{"formula": "Gd2BiO2(100) surface", "sg": "I4/mmm, no. 139", "case": "3.9 Å film", "xc": "r2SCAN", "remark": "doubtful", "N(E) within ~0.2 eV of E_F [states/eV per atom]": 0.274, "spin polarization near E_F [%]": -73.93}
{"formula": "Pt4TiPd3Si2Ge2", "sg": "I4mm, no. 107", "xc": "PBEsol", "formation energy [eV/atom]": -0.58}
{"formula": "Fe2Ru3CoAl6", "sg": "Amm2, no. 38", "xc": "PBEsol", "magnetization M [μB per atom]": 0.21}
{"formula": "BeH2O2", "sg": "P212121, no. 19", "case": "As_O (site 2 of 2), 1 in 16", "xc": "MS-B86bl", "net spin magnetisation per cell [μ_B]": 1}
{"formula": "HfCo2B2", "sg": "I4/mmm, no. 139", "xc": "WC", "N(E) within ~0.4 eV of E_F [states/eV per atom]": 0.451}
{"formula": "MgCoGa2", "sg": "P21/c", "case": "(010) surface, 3.6 Å film", "xc": "r2SCAN", "mean NN distance [Å]": 2.381, "vertical distance between the film's topmost and bottommost nuclei [Å]": 3.175, "shortest interatomic distance d_min [Å]": 2.277}
{"formula": "ScZnIn2(001) surface", "sg": "Cmcm, no. 63", "case": "5.0 Å film", "xc": "r2SCAN", "mean NN distance [Å]": 2.785, "vertical distance between the film's topmost and bottommost nuclei [Å]": 2.914, "shortest interatomic distance d_min [Å]": 2.756}
{"formula": "Hf6Ir5Rh", "sg": "P-1, no. 2", "case": "Ir_Hf^0 (site 1 of 3), 24-atom cell, from the pure elements", "xc": "HSE06", "remark": "doubtful: it includes the strain energy of another functional's geometry", "formation enthalpy [eV]": 3.26}